Calculated properties

| crystal | case | functional | remark | result |
|---|---|---|---|---|
| alpha-quartz silicon dioxide | complex formed by a substitutional F impurity at the O site and a substitutional S impurity at the O site (FO–SO), net spin 1 μB at charge 0 and 0 μB at charge -1, in a metastable form at charge 0 | HSE06 | it has rearranged away from the named sites; one charge is never the lowest (negative U); other motions may carry the capture; the carrier moves to other atoms on the way, and a lower barrier may exist; one vibration describes it poorly; such barriers missed their lab check, and real ones can be far lower | Marcus barrier for hole capture in charge state -1 0.31 eV |
| XeF2 adsorbed on Si(111), with one CH3 on each top Si atom | coverage 0.87 per nm², intact | HSE06-D3//r²SCAN+rVV10 | not checked against measurements; the gap nearly closes, so it's sensitive to the cell and method; at best metastable, as a reacted form is lower in r2SCAN+rVV10 | E$_{slab}$+ads − E$_{slab}$ − E$_{ads}$,free -0.23 eV |
| monoclinic hafnium dioxide | complex formed by a substitutional Ba impurity at the Hf site and the O vacancy (BaHf–VO), in its lowest form at each charge | r2SCAN | not checked against measurements | relaxation volume ΔV$_{rel}$ of the -1 charge state, Fermi energy at the valence band edge 10.8 Å³; relaxation volume of the defect with charge -1, electron chemical potential at the CBM 9.9 Å³ |
| AlCl3 adsorbed on Al/Sc-terminated Al3Sc(111) precovered with 5.2 I per nm² | 1.16 nm² cell | RPBE//rev-vdW-DF2 | the same calculation in rev-vdW-DF2 missed its lab check on clean surfaces; it binds differently on the clean surface | ΔΔE_ads vs. clean surface (positive = weaker binding) 0.76 eV |